At the r2SCAN meta-GGA level, a Ce_Al center in Ga3AlP4 (space group P-43m) (chemically ordered alloy) shows a nearest-neighbor Ce-P distance (charge state +1) of 2.61 angstrom, a Δr(Ce) from the lattice site, q = +1 of 0.93 angstrom, a nearest-neighbor Ce-P distance (charge state 0) of 2.72 angstrom and a Δr(Ce) from the lattice site, q = 0 of 0.11 angstrom.
At the level of a mean-field microkinetic model on optB88-vdW//rev-vdW-DF2 (worse than guessing on published processes), CoSi2 thermal ALD with alternating CoCl2 and SiH2I2 pulses, CoCl2 first, on CoSi2(110) with mixed Co–Si termination (doses: 10 Pa for 2 s then 100 Pa for 10 s, with 5 s purges) (remark: this model missed its lab check; growth may be false or begin too cold, as the functionals may put it too far downhill; growth from the precursor alone may be false; some by-products' volatility is assumed; self-limited growth, off the film's composition) shows a net GPC (Co, 300 °C) of 0.39 atoms/nm² and a net GPC (Si, 300 °C) of 0.00 atoms/nm².
According to HSE06 hybrid DFT, Ga on Al's site next to O on N's site in wurtzite AlN (space group P63mc) (charge 0, spin 1/2, about Cs symmetry, nucleus: Ga with 3 N at 1.96 to 1.97 Å, part of the defect and with the most spin) (remark: this charge is never the stable one; the isotropic part lacks core polarization) has a ⁶⁹Ga principal hyperfine coupling constant (smallest in magnitude) of 2713 MHz, a ⁶⁹Ga principal hyperfine coupling constant (second largest in magnitude) of 2716 MHz and a largest-magnitude principal value of the ⁶⁹Ga hyperfine tensor of 2967 MHz.
According to HSE06 hybrid DFT, an O vacancy near the interface of amorphous SiO2 on β-Ga2O3(-201) (1.7 Å into the β-Ga2O3 from interface 2, at a site bonded to 3 Ga) (remark: one site in one model; this method missed its lab check) has an isotropic part of the 69Ga hyperfine tensor at the atom with the largest spin, charge state +1 of 5565.2 MHz.
According to RPBE-D3(0) on r2SCAN+rVV10 geometries, one O atom on free-standing monolayer 1H-MoS2 with two S vacancies, one in each face and as close as they can be (remark: r2SCAN+rVV10 missed the one such barrier measured; bonds of the sheet break open; partly strain, at r2SCAN+rVV10's lattice constant) has an energy of the membrane-crossing transition state relative to the separated atom and sheet of -5.34 eV, a transition-state energy for passing through the sheet, relative to ½ O2 of -2.46 eV and an energy relative to an adatom on the pristine sheet, at the transition state for passing through of -1.93 eV.
At the rev-vdW-DF2//r2SCAN+rVV10 level, the reaction O-W(NtBu)2(NMe2)* + H2O → O-W(NtBu)(NHtBu)(NMe2)(OH)* (addition across a double bond; following O-H* + W(NtBu)2(NMe2)2 → O-W(NtBu)2(NMe2)* + HNMe2; the grafted W is bonded to one O of the surface) on α-cristobalite SiO2(101) with 4.9 single silanols per nm² (1.63 nm² cell) (remark: not checked against measurements) shows a forward barrier from the adsorbed state of 0.46 eV, an E(TS) − E(separated reactants) of -0.26 eV and a reverse activation barrier Ea,r of 0.48 eV.
At the r2SCAN meta-GGA level, an In atom (bonded to 5 O; 2.80 Å from the defect) at an O vacancy with one H 2.7 Å away (charge -1; as H on metal; the missing O was bonded to 1 In and 2 Zn; the metals nearest to the vacant site are Zn at 1.2 Å, Zn at 1.8 Å, In at 2.3 Å, Ga at 2.9 Å and Ga at 2.9 Å) in amorphous InGaZnO4 (remark: not checked against measurements; a learned potential made the glass; metals trap two of the electrons, and in HSE06 such forms are almost never as stable as charge +1; without the cell's charged background, about 0.2 eV higher per unit of positive charge; with the core hole its sign may differ) shows an initial-state indium 1s core-electron binding energy minus its mean value in the film without defects of -0.11 eV and an In 1s binding energy shift in the initial-state approximation, relative to the same atom without the defect of -0.07 eV.
At the transition-state theory with Eckart tunneling on PW6B95-D3(BJ)//ωB97X-D3(BJ) level, the gas-phase protolysis InCp + CH3SH → In(CH3S) + CpH (remark: the same calculation in ωB97M-V missed its lab check on rates) shows a base-10 logarithm of the limiting high-pressure rate constant k∞ in cm³ molecule⁻¹ s⁻¹ at 100 °C of -22.2, a base-10 logarithm of the limiting high-pressure rate constant k∞ in cm³ molecule⁻¹ s⁻¹ at 200 °C of -20.4, a base-10 logarithm of the limiting high-pressure rate constant k∞ in cm³ molecule⁻¹ s⁻¹ at 300 °C of -19.2 and a base-10 logarithm of the limiting high-pressure rate constant k∞ in cm³ molecule⁻¹ s⁻¹ at 400 °C of -18.3.
At the r2SCAN + one-dimensional multiphonon theory with HSE06 coupling level, interstitial H in wurtzite BeO (space group P63mc) (net spin 0 μB at charge +1 and 1 μB at charge 0, in a metastable form at charge 0) (remark: one charge is never the lowest (negative U); other routes probably dominate; such values missed their lab check badly, and real capture can be far faster) shows a direct multiphonon hole capture cross-section at 300 K, charge state 0 of 4.4e-24 cm².
According to rev-vdW-DF2, an ordered monolayer of the carboxylic acid C13H23F3O2 (R-COOH → RCOO* + ½ H2, R = 12,12,12-trifluorododecyl) on pristine Ta(110) (1-molecule cell, 4.35 molecules/nm²) (remark: this kind of calculation missed its lab check; a carboxylate has bent over, and binds through its carbon too) has a monolayer thickness (top atom of the uncoated surface to top atom of the molecules, excluding H) of 15.5 angstrom.
At the DD-PBE0 on HSE06 geometries level, the (F_N–Ca_Ga) defect complex in hexagonal GaN (charge 0, spin 1/2, about C1 symmetry, nucleus: Ga with 4 N at 1.93 to 1.95 Å, 3.12 Å from the atom with the most spin) (remark: this charge is never the stable one) shows a ⁶⁹Ga quadrupole coupling constant of 2.94 MHz and a spin density integrated over the atom's Voronoi cell of 0.012 electrons.
At the r2SCAN meta-GGA level, an O atom (bonded to 1 In, 1 Ga and 1 Zn; 3.53 Å from the defect) at an O vacancy (charge +2; the missing O was bonded to 3 In and 1 Zn; nearest metals In at 2.1 Å, In at 2.4 Å, In at 2.7 Å, Zn at 2.8 Å and Zn at 3.4 Å) in amorphous indium gallium zinc oxide with an atomic ratio of In:Ga:Zn = 2:1:3 (remark: such values missed their lab check; a learned potential made the glass; includes a lasting rearrangement of the glass; the sign means little, as η is near 1) shows a ¹⁷O quadrupolar coupling constant C_Q of 5.30 MHz and an asymmetry parameter η of the electric field gradient tensor of 0.97.